r²SCAN gives InGaCdO$_{4}$ (R3m, no. 160) (remark: without LO-TO splitting) a maximum zone-center phonon frequency (no LO-TO splitting) of 624 cm-1.
PET-OMAD-S+D3(BJ) (machine-learned potential) gives SrB$_{2}$S$_{4}$ (Cccm, no. 66) (remark: without LO-TO splitting) a maximum zone-center phonon frequency (no LO-TO splitting) of 806 cm-1.